First-principles data

formula  space group  case  functional  remark  result
monoclinic AgAl3  No. 15  -  r2SCAN+SOC  -  density of electronic states g(E) within roughly 0.2 eV on either side of the Fermi level 0.336 states/eV per atom
cubic Ba4Te3O  No. 221  -  r2SCAN+D3(BJ)  doubtful  orientationally averaged electronic relative permittivity εr,∞ 5.271; isotropically averaged refractive index n(λ → ∞) 2.296
monoclinic Ba2LaBiO6  No. 12  -  r2SCAN+D3(BJ)-ATM  -  ΔHf -2.64 eV per atom
tetragonal Cs2SI4Br2  No. 139  -  r2SCAN meta-GGA  doubtful  ε(0) 9.9
Be4Zn4S5Se3  P3m1  -  SCAN+rVV10  -  orientationally averaged effective hole mass (harmonic average) 0.453 mₑ
YNiB2  Amm2  -  PET-OMat-S (machine-learned potential)  -  Hill shear modulus 58.25 GPa; modulus of elasticity (Hill average) 151.5 GPa; Hill-averaged Poisson ratio 0.300; polycrystalline longitudinal sound velocity 6.282 km s⁻¹; aggregate shear-wave velocity VS 3.357 km s⁻¹; elastic-constant Debye temperature TD 467.8 K
monoclinic Pd3Ag2Sn  No. 10  -  DFT-LDA  -  cell volume per atom 15.7 Å³/atom
orthorhombic ordered WS1.5Se0.5  No. 44  in the unit cell of Sn2S3Se  optB88-vdW  -  density of electronic states g(E) within roughly 0.4 eV on either side of the Fermi level 0.601 states/eV per atom
Ca2NI  P63/mmc  +1% biaxial strain in the (10-10) plane  r2SCAN meta-GGA  without LO-TO splitting  maximum zone-center phonon frequency (no LO-TO splitting) 465 cm⁻¹
Ba2CaB2S6  C2/m  -  DFT (PBEsol)  -  elastic-constant Debye temperature TD 262.4 K
orthorhombic CdSnPAs  No. 24  -  HISS  -  calculated direct band gap 1.157 eV; orientationally averaged effective hole mass (harmonic average) 0.169 mₑ
tetragonal Li2Mg2AsP  No. 115  (1,1) superlattice  r2SCAN meta-GGA  -  density 2.504 g/cc; average nearest-neighbour interatomic distance 2.615 Å; unit cell dimension a 4.291 Å; unit-cell parameter c 6.066 Å; mean separation ⟨d⟩ between arsenic and its 8 closest neighbors 2.642 Å; mean separation ⟨d⟩ between phosphorus and its 8 closest neighbors 2.613 Å
rhombohedral Te2P2S  No. 166  -  DFT-LDA  -  ΔHf 0.02 eV per atom
monoclinic Cu4Zr2Se3S3  No. 8  -1.5% equibiaxial strain in (001)  r2SCAN meta-GGA  -  cell volume per atom 19.8 Å³/atom
CaLuSe2  R-3m  -  SevenNet-l3i5 (machine-learned potential)  -  elastic stiffness c44 41.14 GPa; Hill-averaged Poisson ratio 0.300; polycrystalline longitudinal sound velocity 3.896 km s⁻¹; aggregate shear-wave velocity VS 2.084 km s⁻¹; elastic-constant Debye temperature TD 239.8 K
AlLaAgIn  F-43m  -  DFT-LDA  -  lowest zone-center optical phonon frequency (negative if imaginary) 86.81 cm⁻¹